formula, symmetry, system, theory, result
VCl3, -, sheet, r2SCAN+rVV10, valence band maximum below the vacuum level 6.65 eV
SeSnTi, P4/nmm, -, PBEsol, ρ 6.902 g/cc; average nearest-neighbor distance 2.683 angstrom; length of lattice vector a 3.859 angstrom; c-axis lattice parameter 7.934 angstrom; average distance from the Sn site to its 8 nearest neighbors 2.842 angstrom